Calculated properties

Crystal	Space group	Case	Theory	Remark	Result
elementary step cyclo[C(CHCH$_3$)CCHCHCH]* → cyclo[C(CHCH$_2$)CCHCHCH]* + H* on the Ru(10$\bar{1}$5) surface	-	-	rev-vdW-DF2	this method missed its lab check	reaction barrier measured from the adsorbed reactant 0.35 eV
second transition state in the aqueous cleavage of the Zn-O bond of Zn(OH)(H2O)2-OIn(OH)2(H2O) (a cluster model of an oxide of In, Ga, Zn or Sn, such as IGZO or ITO) by F⁻	-	3 further explicit waters, etchant at 1 mol/L, a path on which the metal first binds the new group; at this point: Zn-O breaks	B3LYP-D4/C-PCM	-	Zn(central)–O(leaving) bond length 2.862 Å; magnitude of the imaginary vibrational frequency 89 cm⁻¹
the gas-phase reaction Rh(acac)(cod) + H2 → RhH(cod) + Hacac	-	acac: acetylacetonato, cod: 1,5-cyclooctadiene	ωB97M-V//PBE0-D3(BJ)	not checked against measurements; the saddle lies below the separated products; oxidative addition wasn't searched	one-step enthalpic barrier at 298 K, measured from the isolated reactants 115.8 kJ/mol; Gibbs free energy of activation at 298 K and 1 bar (one step, relative to separated reactants) 145 kJ/mol; Gibbs free energy of activation at 500 K and 1 bar (one step, relative to separated reactants) 168 kJ/mol; Gibbs free energy of activation at 700 K and 1 bar (one step, relative to separated reactants) 192 kJ/mol
CH$_3$C(O)CHC(O)CO/Cu(111) adsorption system	-	-	optB88-vdW//rev-vdW-DF2	the same calculation in rev-vdW-DF2 missed its lab check	formation energy (gas-phase references: CH$_4$, H$_2$O, H$_2$) 7.20 eV
c-In$_2$O$_3$	-	Si at the In position (SiIn), S6-symmetric In site, charge +1, no free-carrier scattering, 1e20 defects/cm³	r²SCAN + T-matrix and Boltzmann transport	this method missed its lab check on dopants that give free carriers; the defect's scattering is probably a little low	defect contribution to the mean phonon scattering rate at 0.5 THz 0.016 ns⁻¹; defect contribution to the mean phonon scattering rate at 1 THz 0.26 ns⁻¹; defect contribution to the mean phonon scattering rate at 1.5 THz 1.4 ns⁻¹; defect contribution to the mean phonon scattering rate at 2 THz 4.9 ns⁻¹; defect contribution to the mean phonon scattering rate at 3 THz 34 ns⁻¹; defect contribution to the mean phonon scattering rate at 4 THz 55 ns⁻¹
N1 Nb1	P$\bar{6}$m2, no. 187	Mo diffusion by exchange with a vacancy, on Nb's site, paired with a vacancy of Nb	optB86b-vdW on r²SCAN geometries	the same calculation in r2SCAN missed its lab check	activation energy of diffusion at a fixed vacancy concentration 3.14 eV
Ta_Ni at the Σ5 (310)[001] STGB of CsCl-type NiAl	-	one solute atom per 0.78 nm²	r²SCAN	not checked against measurements; the host has moments that may be an artifact	free-surface minus interface segregation energy per solute atom (Rice-Wang, negative = embrittling), with the most stable site on either fracture surface 0.66 eV; Δ(2γ_int), solute at its most stable site on either fracture surface 0.14 J m⁻²; surface binding energy of the solute with respect to a substitutional site in bulk NiAl, most stable site on either fracture surface, negative for binding -1.57 eV
La_Hf–V_O complex at the 180° (100) domain wall in orthorhombic Pca2_1 HfO$_2$	-	with the tetragonal pattern reversed and the polar layers in register, charge +1, defect at (0, 0, 0) and (-0.25, -0.25, -0.25) of the non-polar parent's cell, 3-fold O site, one defect per 51 Å² of wall	HSE06 on r²SCAN+rVV10 geometries	not checked against measurements; the defect changes its form as the wall passes; uncorrected for its images' field, which can attract the wall	absolute value of the defect energy difference between the two domains 1.500 eV
ordered Hf$_{0.5}$Zr$_{0.5}$O$_2$	Pc, no. 7	complex formed by an O interstitial and W at the Hf position (O$_{i}$–W$_{Hf}$), polar orthorhombic phase, Hf and Zr in alternate (001) planes, charge 0, on the O site with 2 Hf at 2.04 to 2.13 Å and 1 Zr at 2.17 Å, atom: Zr with 8 O at 2.01 to 2.39 Å, 2.4 Å from the defect	PBEsol ΔSCF on r²SCAN geometries	such values missed their lab check, which had only other elements	ΔBE(Zr 3d) vs. defect-free bulk -0.15 eV
3C-SiC	F$\bar{4}$3m, no. 216	complex formed by N at the C position and B at the C position (NC–BC), in its lowest form at each charge	DD-r²SCAN	not checked against measurements	min eig(P$_{ij}$), elastic dipole tensor, q = +1, E$_F$ − E$_{VBM}$ = 0 (positive for expansion) -3.3 eV; elastic dipole P$_{mid}$ (intermediate eigenvalue, positive for outward expansion of the crystal), charge +1, E$_F$ = VBM 5.6 eV; most positive principal value of the elastic dipole tensor for charge state +1, Fermi level pinned at the VBM (positive for an expansive defect) 6.1 eV
hafnon (HfSiO$_4$)	-	P at the Si position (PSi), charge +1	r²SCAN	such values missed their lab check	O 1s core-electron binding energy shift ΔCEBE referenced to defect-free bulk (initial-state model, mean of 4 atoms at a distance of 1.5 Å from the defect centre) 1.27 eV; O 1s core-electron binding energy shift ΔCEBE referenced to defect-free bulk (initial-state model, mean of 4 atoms at a distance of 3.3 Å from the defect centre) 0.32 eV; O 1s core-electron binding energy shift ΔCEBE referenced to defect-free bulk (initial-state model, mean of 5 atoms at a distance of 3.5 Å from the defect centre) 0.28 eV
amorphous In-Ga-Zn oxide (In:Ga:Zn = 1:3:6)	-	Zn atom (neighbours O at 1.88, 1.88 and 1.90 Å; nearest metal Zn at 2.80 Å; 1.69 Å from the defect) at an O vacancy holding one H (charge 0; as H on metal; the missing O was bonded to 1 Ga and 3 Zn; nearest metals Zn at 1.6 Å, Zn at 1.7 Å, Zn at 1.8 Å, Zn at 3.5 Å and Zn at 3.5 Å)	r²SCAN	not checked against measurements; a learned potential made the glass; the isotropic part lacks core polarization; this form is never the stable one in HSE06	A$_{iso}$(⁶⁷Zn) -12.4 MHz; smallest-magnitude principal value of the ⁶⁷Zn hyperfine tensor -5.9 MHz; ⁶⁷Zn hyperfine coupling A$_{yy}$ (intermediate-magnitude principal value) -14.3 MHz; largest-magnitude ⁶⁷Zn A-tensor principal component -17.1 MHz
polar orthorhombic Hf$_{0.5}$Zr$_{0.5}$O$_2$(111) thin film (space group Pca2_1) with silver (111) top and bottom electrodes shorted together	-	6 cation planes thick, ordered alloy, fcc Ag strained to fit the film, abrupt single-domain model, polarization counted from cubic fluorite	RPBE on r²SCAN+rVV10 geometries	not checked against measurements; the electrode is strained by up to 6.6%; an electrode reconstructed	out-of-plane E-field in the film (negative if depolarizing) -4.3 MV/cm
gaseous RuBr4⁺	-	cation of: ruthenium tetrabromide	ωB97M-V//ωB97X-D3(BJ)	-	ground-state multiplicity 2
clean (110) facet of W	-	reaction HfCp(NMe2)3 → C11H22HfN3* + H* (by C-H scission; HfCp(NMe2)3 = (cyclopentadienyl)tris(dimethylamido)hafnium) at a full inhibitor layer of 3-hexyne (bound by hexyne → C6H9* + ½ H2; 3.4 per nm²), 1.48 nm² cell, gas at 10 Pa	transition-state theory on r²SCAN+rVV10	not checked against measurements; with estimated vibrations	Arrhenius activation energy of the reaction from the adsorbed state at 250 °C 2.46 eV; log10 of the attempt frequency for reaction from the adsorbed state in s⁻¹ at 250 °C 8.2; log10 of the first-order rate constant for reaction of the adsorbed species, in s⁻¹, at 250 °C -15.5; log10 of the reactive sticking coefficient at 250 °C -27.7
aqueous cleavage of the Si-Si bond of SiH3-SiH3 (a cluster model of silicon) by water (helped by F⁻)	-	3 further explicit waters, etchant at 1 mol/L, direct path with no adduct	ωB97M-V/C-PCM//B3LYP-D4	this method missed its lab check; rough, as its top isn't a saddle	ΔG‡(25 °C, largest rise from reactants or any earlier minimum) 98.1 kJ/mol; log10 k (Eyring, per bond, k in s⁻¹, 25 °C, 1 M etchant) -4.4
wurtzite Al$_{0.75}$Sc$_{0.25}$N with 2.08% of the anions replaced by P	-	stress-free, one quasi-random Al36Sc12PN47 cell	r²SCAN+rVV10	-	mean Z* of P normal to the c axis -1.75 e; mean Born dynamical charge of P along [0001] or [001] (c axis) -2.76 e
baddeleyite-type HfO$_2$	-	Au interstitial defect (Au$_{i}$), charge 0, spin 1/2, about C1 symmetry, nucleus: Au with 3 O at 2.17 to 2.35 Å and 4 Hf at 2.59 to 2.81 Å, part of the defect and with the most spin	r²SCAN on HSE06 geometries	this charge is never the stable one	site spin magnetisation (Voronoi-cell integration) 0.281 electrons
process WOI(g) + e⁻ → WO(g) + I⁺(g) + 2e⁻	-	-	ωB97M-V//ωB97X-D3(BJ)	not checked against measurements; includes a large, rough spin-orbit shift; a ground state's spin is unsure	thermochemical onset at 0 K 13.26 eV
zinc blende GaN with Mg on 25% of the cation sites and Nb on 12.5% of the cation sites	-	stress-free, one quasi-random Ga30Mg12Nb6N48 cell	r²SCAN+rVV10	-	cell volume normalized per cation site 24.11 Å^3
H at an interstitial site in a-Ga$_2$O$_3$	-	180-atom sample no. 1, Fermi level at the conduction band minimum, against ½H2	HSE06	a learned potential made the glass; the activation energy is too high, to judge by measurements	ΔE$_f$(min) + ΔE$_m$(long-range) for charge state +1 1.27 eV
reaction Mo(PhEt)2* → Mo(cyclo[C(CHCH3)CHCHCHCHCH])(PhEt)* + H* on Mo(110) precovered with 9.1 O per nm²	-	1.75 nm² cell, PhEt: ethylbenzene	harmonic transition-state theory on rev-vdW-DF2	this method missed its lab check on clean surfaces' barriers; includes a transfer of charge that depends on the cell, and is probably overstated	log10 of the forward rate coefficient in s⁻¹ at 200 °C 7.6; log10 of the forward rate coefficient in s⁻¹ at 300 °C 8.5; log10 of the forward rate coefficient in s⁻¹ at 400 °C 9.2
OH-terminated α-cristobalite SiO$_2$(101) bearing 4.9 single Si–OH groups per square nanometer	-	C atom (in C10H18HfNO; bonded to H, 2 C and Hf; one of 5 alike) of the adsorbed product of the step O-Hf(C5H5)(NMe2)2* + iPrOH → O-Hf(C5H5)(NMe2)(OiPr)* + HNMe2 (earlier: HfCp(NMe2)3 binds at O-H and loses NMe2 as HNMe2), coverage 0.61 per nm²	PBEsol ΔSCF on r²SCAN+rVV10 geometries	not checked against measurements; the product may have lower forms	C 1s binding energy shift relative to C bonded to H, 2 C and Hf in gas-phase HfCp(NMe2)3 0.29 eV
thermal ALD of Rh on Rh(111) using Rh(hfac)(CO)$_2$ followed by H$_2$O	-	doses: 10 Pa for 2 s then 100 Pa for 10 s, with 5 s purges, hfac: hexafluoroacetylacetonate	a mean-field microkinetic model on RPBE//rev-vdW-DF2 (worse than guessing on published processes)	this model missed its lab check; the model has no sink for the precursor's carbon, so any that stays limits growth	low-temperature edge of the ALD window for temperatures scanned from 50 to 400 °C 325 °C